Computed values

According to r²SCAN+rVV10, the etch step (*Ge)GeCl3 + H(g) → *Ge• + GeHCl3(g) (H• breaking the last Ge-Ge back bond; once the site has reacted with 2 Cl2) on Ge(100)-(2×1), with one Cl on each dimer atom (1.28 nm² cell) (remark: this method missed its lab check on barriers; includes the strain of a crowded layer; semilocal DFT tends to lower or remove radicals' barriers) has a barrier height measured from the adsorbed state of 0.23 eV, an E_TS relative to the separated reactants of 0.17 eV, an energy barrier of the back reaction from the adsorbed products of 3.28 eV and an overall barrier height with desorption, max(E_j − E_i) for state j after state i of 0.32 eV.

According to r2SCAN, an In atom (bonded to 5 O and 1 H; to 6 O without the defect; 2.04 Å from the defect) at an O vacancy holding two H (charge 0; as two H on metals; the missing O was bonded to 1 In, 1 Ga and 2 Zn; nearest metals Ga at 1.9 Å, Zn at 2.1 Å, Zn at 2.1 Å, In at 2.4 Å and Zn at 3.3 Å) in amorphous In-Ga-Zn oxide (In:Ga:Zn = 2:1:3) (remark: such values missed their lab check, which had only other elements; a learned potential made the glass) has a ¹¹⁵In quadrupolar coupling constant C_Q of 192 MHz and an EFG tensor asymmetry of 0.57.

According to r2SCAN, O interstitial in an amorphous In-Ga mixed oxide (In:Ga = 1:5 by moles of metal) (charge 0, as a peroxide ion, with O bonded to Ga at 1.97 Å, Ga at 2.01 Å, and O bonded to Ga at 1.92 Å, Ga at 2.02 Å) (remark: a learned potential made the glass) has an O–O bond length of 1.447 Å, a harmonic wavenumber of the highest localised defect vibration (host immobilised) of 978 cm⁻¹ and a mean QTAIM charge of those O atoms of -0.70 e.

At the PBE0-D3(BJ)//ωB97X-D3(BJ) level, the gas-phase dissociative electron attachment e⁻ + SbCl2(NMe2) → SbCl(NMe2)⁻ + Cl (remark: not checked against measurements) shows a 0 K thermochemical threshold energy of 2.02 eV.

According to r2SCAN, Mn(i) in m-hafnium dioxide (ground-state configuration along the migration path) (remark: a rival form or path lies close; the supercell may bias an open shell's anisotropy; not checked against measurements) has a lowest of the three principal elastic dipole components, charge +3, Fermi level pinned to the VBM (positive = lattice dilation) of 1.1 eV, an intermediate principal double-force moment of the defect (elastic dipole, positive = expansive), charge +3, Fermi level at the top of the valence band of 12.3 eV and a largest elastic dipole eigenvalue at charge +3, Fermi energy at the valence-band maximum (positive if the lattice expands) of 19.6 eV.

According to HSE06 on r²SCAN geometries, an O atom (bonded to 4 In; 3.59 Å from the defect) at interstitial H (charge +1; as a hydroxyl; nearest metals In at 2.9 Å, In at 2.9 Å, In at 2.9 Å, In at 3.1 Å and In at 3.1 Å) in amorphous form of In2O3 (remark: such values missed their lab check; a learned potential made the glass) has a nuclear quadrupole coupling constant C_Q of ¹⁷O of 2.12 MHz.

According to harmonic transition-state theory on rev-vdW-DF2, the formation of W(N(CH3)2)* and (CH3)3CN* from the adsorbed W((CH3)3CN)(N(CH3)2) complex on W(110) (remark: this method missed its lab check on barriers; an earlier saddle may be higher; the saddle is mainly another motion than the bond's breaking) has a log10 of the forward rate coefficient in s⁻¹ at 200 °C of 6.5, a log10 of the forward rate coefficient in s⁻¹ at 300 °C of 7.6, a log10 of the forward rate coefficient in s⁻¹ at 400 °C of 8.3 and a log10 of the site-normalized backward rate constant in s⁻¹ at unit coverages, 300 °C of 8.4.

At the ωB97M-V/SMD//B3LYP-D4 level, the aqueous SiH(OH)2-GeH3 + HF2⁻ reaction (Si–Ge cleavage, SiGe cluster model) (3 added explicit waters, c(etchant) = 1 mol/L, along the associative path) (remark: this method missed its lab check) shows an electronic energy change from the isolated reactants to the product complex of -153.8 kJ/mol.

At the r2SCAN level, monoclinic P21/c Hf0.5Zr0.5O2 with 12.5% cation-site Er doping and 3.12% of O sites vacant for charge compensation (0 GPa, Hf14Zr14Er4O62 quasirandom supercell, single configuration) (remark: not checked against measurements) shows a shortest axis of the pseudocubic unit cell of 5.176 Å, a middle pseudocubic lattice parameter of 5.220 Å and a largest of the three pseudocubic cell lengths of 5.334 Å.

According to DD-RSH-CAM, As(W) in 2H-tungsten(IV) selenide (remark: this method missed its lab check on levels) has a ZPL of the conduction-band-to-defect transition (initial charge state 0) of 0.94 eV, a d_FC (electron capture, initial charge state 0) of 0.03 eV, an emission peak energy for radiative electron capture in charge state 0 of 0.91 eV and a PL FWHM (300 K, electron capture, initial charge 0) of 0.09 eV.

At the transition-state theory on optB88-vdW//r²SCAN+rVV10 level, the reaction O-H* + Hf(NMe2)4 → O-Hf(NMe2)3* + HNMe2 (Hf(NMe2)4 = tetrakis(dimethylamido)hafnium) at a full inhibitor layer of acetic acid (bound by AcOH + OH* → C2H3O2* + H2O; 3.4 per nm²), less one molecule per cell, on amorphous WO3 with 4.1 OH/nm² (model of the native oxide on W) (in-plane cell area 1.46 nm², pressure of the gas 10 Pa) (remark: not checked against measurements; from a constrained structure, not a true saddle; may be too low, as electrons probably enter the slab's coarsely sampled conduction band; one patch of a glass that a learned potential made; the constraint may raise the top; with estimated vibrations) shows a k_B T² d ln k/dT for the reaction from the adsorbed state at 250 °C of 0.74 eV, a log10 k_fwd (k_fwd in s⁻¹, adsorbed reactant) at 250 °C of 6.1, a log10 k_r (reverse reaction, k_r in s⁻¹) at 250 °C of 3.2 and a log10 of the reactive sticking coefficient at 250 °C of -0.9.

At the PBE0-D3(BJ)/SMD//B3LYP-D4 level, the aqueous-phase oxidation of Ge(SiH3)(OH)2-SiH3 (a cluster representing SiGe) at the Ge-Si bond by the ClO⁻ ion (3 more waters included explicitly, 1 mol dm⁻³ etchant, oxidation proceeds stepwise) (remark: this method missed its lab check) shows a Gibbs free energy of the reactant complex relative to the separated reactants at 25 °C of 15.9 kJ/mol, a Gibbs free energy change at 25 °C from the separated reactants to transition state 1 (Si-O bond-forming step) of 37.3 kJ/mol, a G_rel (intermediate, scissile bond intact, 25 °C, zero at separated reactants) of 32.1 kJ/mol, a Gibbs energy of the second transition state relative to the separated reactants (Ge-O forms, Ge-Si breaks and O-Cl breaks, 25 °C) of 32.5 kJ/mol and a product-complex free energy at 25 °C, referenced to the free reactants of -404.3 kJ/mol.

At the r2SCAN level, a V_Ga + 2H complex near the amorphous SiO2/amorphous InGaZnO4 interface (in the amorphous InGaZnO4, 2.6 Å away from interface 1) (remark: one site in one model; includes a wider rearrangement of the stack; not checked against measurements) shows a H binding energy, positive when bound, referenced to 2 separate H_i 6.0 Å into a-InGaZnO4, E_F at mid-gap of a-InGaZnO4 of 1.96 eV and a dissociation energy into 2 separate interstitial H atoms 6.0 Å into amorphous InGaZnO4 (positive if bound), Fermi level at the conduction band minimum of amorphous InGaZnO4 of 1.96 eV.

At the rev-vdW-DF2 level, the Sc-terminated ScSi(010) slab with one O atom substituted for Sc in its uppermost atomic plane (axes c < a < b, O relaxes off the site) (remark: run without spin, though it may be magnetic; metastable, as the impurity lies lower away from the site) shows a vertical position of O above the clean surface's outermost atoms of -0.27 Å, a Δr(O) relative to the lattice site of 1.85 Å, an O–Si NN distance of 1.71 Å, an O–Sc NN distance of 2.01 Å, an AIM atomic charge q_O of -1.47 e and a max. host atom displacement of 0.26 Å.

According to rev-vdW-DF2, Al(N(CH3)2)3(ads) on Al3Ti(110) (Al termination) has a minimum Al(ads)-Al(surf) bond distance of 2.88 Å, a shortest adsorbate-to-substrate Al–Ti bond distance of 2.93 Å, a shortest adsorbate-to-substrate N–Al bond distance of 2.01 Å, a length of the longest Al-N bond within the adsorbed species of 2.05 Å and a length of the longest C-N bond within the adsorbed species of 1.48 Å.

According to B2GP-PLYP-D3(BJ)//ωB97X-D3(BJ), gaseous Mo(O)EtCl (name: chloro(ethyl)oxomolybdenum) (remark: not checked against measurements) has an E(neutral) − E(anion) at the rearranged anion geometry of 2.26 eV.